Calculated properties

When a neutral In-on-Ti antisite in Ti3Rh2In3 in P-62m (24-atom cell) is calculated with DFT-HSE06, the density of electronic states g(E) within roughly 0.4 eV on either side of the Fermi level is 0.378 states/eV per atom.

We ran DFT (LDA) on Sn substituting for Sb in Sc4C2SbP in P-6m2 (1 in 4) and found that its density of electronic states g(E) within roughly 0.4 eV on either side of the Fermi level is 0.255 states/eV per atom.